SrPd₂As₂ [I4/mmm, No. 139], Y replacing Sr, 1-in-5 replacement | r2SCAN | length of lattice vector a 4.366 Å | c-axis lattice parameter 10.30 Å | average bond length at the dopant site (16 nearest neighbors) 3.315 Å | relative change in mean atomic volume -1.447 %
HfZr2CN2 [P-3m1] | PBEsol | frequency of the lowest Γ-point optical mode (negative values denote imaginary frequencies) 114.8 cm-1
RuAl₂(100) surface [I4/mmm, No. 139], 9.4 Å thick layer | PET-OMAD-S (machine-learned potential) | surface formation energy 2.52 J/m2
cubic cadmium(II) telluride [F4̄3m, No. 216], Se replacing Te, 1-in-16 replacement | r2SCAN | calculated largest spacing between adjacent energy levels near the Fermi level 1.125 eV | calculated electronic gap between occupied and empty levels 1.125 eV [measured: undoped CdTe (sphalerite, F-43m): band gap = 1.5 eV (at Γ)]
ordered In₀.₅Ga₀.₅Se [R3m, No. 160] | PBE+D3(BJ) | elastic stiffness coefficient c13 12.71 GPa | elastic stiffness coefficient c33 35.70 GPa | elastic stiffness coefficient c44 10.49 GPa
RuCuAl₂ [P4/mmm, No. 123], Cd replacing Al, 1-in-16 replacement | rSCAN (remark: doubtful: it includes the strain energy of another functional's geometry) | substitution energy E_sub 1.84 eV
beta-TaNO(001) surface [P2₁/c, No. 14], 5.2 Å thick layer | PBE | ionization potential 6.41 eV
TiNb₂TaC₄ [P2/m, No. 10], Hf replacing Nb (site 1 of 2), 12.5% Hf-doped | r2SCAN | DOS near EF (about ±0.4 eV) 0.307 states/eV per atom
ordered CdS₀.₅Te₀.₅ [R3m, No. 160], neutral native Te interstitial, 28-atom host supercell | PBE+D4 | calculated largest spacing between adjacent energy levels near the Fermi level 0.383 eV | calculated electronic gap between occupied and empty levels 0.383 eV
AuCuO4F2 [C2], sheet, 1 layer | r²SCAN+D3(BJ) | conduction band minimum below the vacuum level 6.13 eV
ordered CaSn₀.₅Ge₀.₅ [Amm2, No. 38] | PBE | ΔEf -0.63 eV per atom
rock-salt RbBr [Fm-3m], neutral Br vacancy, 32-atom cell | PBE (remark: doubtful) | net spin magnetic moment per cell 0.936 μ_B